Simulation summary

| crystal | space group | method | remark | result |
|---|---|---|---|---|
| NaAlH4 | Cmc2_1, No. 36 | HSE06 hybrid DFT | - | calculated electronic band gap 2.97 eV |
| RbAuH2 | P6_3/mmc, No. 194 | r2SCAN meta-GGA | - | pressure dependence of the mean index of refraction d⟨n⟩/dP 53.40 10⁻³ per GPa; maximum stress-optic constant C 28.05 per TPa; maximum M2 (longitudinal acoustic mode) 87.2 10⁻¹⁵ s³/kg |
| Na2CaMgSb2 | Pmc2_1, No. 26 | r2SCAN+rVV10 | - | atomic volume 27.6 Å³/atom |
| Y3Ru2Si3 | Cmcm, No. 63 | r2SCAN meta-GGA | - | Fermi speed 3.10 10⁵ m/s |
| PbHgO3 | R-3c, No. 167 | DFT (PBEsol) | - | net magnetization 0.00 μ_B/atom |
| CsSrBrCl2 | I4/mcm, No. 140 | r2SCAN+rVV10 | - | ΔHf -2.56 eV atom⁻¹ |
| Ac2MgSnO6 | R-3, No. 148 | r2SCAN meta-GGA | - | high-frequency dielectric constant ε∞ (r2SCAN) 4.15 |
| LiSr2PdH5 | P4mm, No. 99 | r2SCAN meta-GGA | - | ΔHf -0.57 eV atom⁻¹ |
| NaInSnTe4 | I-4, No. 82 | r2SCAN meta-GGA | - | net magnetization 0.00 μ_B/atom |
| KPdH2 | Cmcm, No. 63 | r2SCAN meta-GGA | - | intraband plasma energy at the r2SCAN level 3.10 eV; 300 K resistivity of 8-nm-wide square nanowires calculated with the r²SCAN functional 30.9 μΩ cm; phonon-limited resistivity at 77 K from the Ziman formula (r2SCAN) 5.99 μΩ cm; r2SCAN relative temperature coefficient of the electron-phonon resistivity, d(ln ρ)/dT, at 300 K 0.49 % per K; Drude relaxation time at 300 K (r2SCAN) 7.7 fs; resistivity anisotropy ρ_max/ρ_min 27.91 |
| Zr3CN2 | P-3m1 | r2SCAN meta-GGA | - | intraband plasma energy at the r2SCAN level 7.15 eV; 300 K resistivity of 8-nm-wide square nanowires calculated with the r²SCAN functional 27.1 μΩ cm; phonon-limited resistivity at 77 K from the Ziman formula (r2SCAN) 1.21 μΩ cm; relative temperature coefficient of the electron-phonon resistivity, d(ln ρ)/dT, at 300 K 0.45 % per K; Drude relaxation time at 300 K (r2SCAN) 6.1 fs; ρ_max/ρ_min over crystal directions in r2SCAN 1.01 |
| BaAc2AgO5 | P4/mbm, No. 127 | r2SCAN meta-GGA | the magnetic order is undecided | highest magnetic moment on any atom 0.41 μB; Js 0.00 T; energy of the lowest non-ferromagnetic order relative to the ferromagnetic state -1 meV per magnetic atom |